First-principles data

Formula, Space group, System, Functional, Defect formation enthalpy at mid-gap EF under the growth conditions most favourable to the defect [eV]
GaAl3N4, Pm, Si on Al's site, "the study of a defect (r2SCAN, against HSE06's band edges)", -0.23